Simulation summary

SrCaZr2O6 [P4mm] by MACE-MPA-0+D3(BJ) (machine-learned potential) -> lowest zone-centre optic mode frequency (negative when imaginary) -31.78 cm^-1
In3GaO6 [R3], +2.4% biaxial strain in the (11-20) plane by DFT (PBEsol) -> unit-cell edge length c 14.56 angstrom, mass density 6.934 g/cm³, ⟨d$_{NN}$⟩ 2.054 angstrom, minimum first-shell coordination distance d$_{min}$ of In 2.108 angstrom, d$_{max}$ from In to its first coordination shell 2.334 angstrom, strain along the (11-20) plane normal -2.162 %
GeSi$_2$ [P-3m1], +1.2% biaxial strain in the (0001) plane by MACE-MPA-0 (machine-learned potential) -> lowest zone-centre optic mode frequency (negative when imaginary) 79.38 cm^-1
MoTi$_4$V$_2$N$_7$ [R3m], on the lattice of ZrTi4V2N7 by DFT (PBE) -> ⟨d$_{NN}$⟩ 2.116 angstrom, mean bond length between the Mo site and its 6 nearest neighbours 2.200 angstrom